Crystal	System	Method	Remark	Result
wurtzite Al0.67Sc0.33N(0001) capacitor with short-circuited Pt(111) electrodes	8 cation planes thick, ordered alloy with zigzag chains of the rarer cation, fcc Pt strained to fit the film, abrupt single-domain model, with 2/3 N added for each outermost cation at its top interface, polarized away from the top interface	spin-polarized r²SCAN+rVV10 on geometries relaxed without spin	not checked against measurements; an electrode reconstructed; includes any change in the interface's reconstruction	energy of the N-enriched interface relative to the stoichiometric one (N2 reservoir at 0 K, no corrections) 1.15 eV per N added
neutral O atom interacting with a neutral Ar atom in vacuum	lowest-lying state found, rV(r)/(Z_1Z_2) in atomic units	scalar-relativistic r²SCAN	not checked against measurements	interatomic screening function at 2.4 Å separation 0.000146; interatomic screening function at 2.6 Å separation 4.17e-05; interatomic screening function at 2.8 Å separation -3.18e-06
pristine Ru(0001)	band of the rock of CH3 bonded to N (mixed with the antisymmetric N-C stretch of CH3 bonded to N; the 2nd highest in wavenumber of 4 such; 13 modes per cell) at the reacting site after the step Hf(NMe2)4 → Hf(NMe2)3* + NMe2*, 1.0 nm² surface cell	r²SCAN+rVV10	such values missed their lab check in r2SCAN+rVV10; the product may have lower forms	intensity-weighted ⟨ν̃_harm⟩ 1089 cm⁻¹; harmonic frequency with H replaced by D 851 cm⁻¹
CH3C(CH2)CH3 on Si-terminated Mo5Si3(110)	-	detailed balance with unit sticking on optB88-vdW//rev-vdW-DF2	the same calculation in rev-vdW-DF2 missed its lab check on binding energies	desorption rate constant at 200 °C, log10(k/s⁻¹) 3.9; desorption rate constant at 300 °C, log10(k/s⁻¹) 6.3; desorption rate constant at 400 °C, log10(k/s⁻¹) 7.9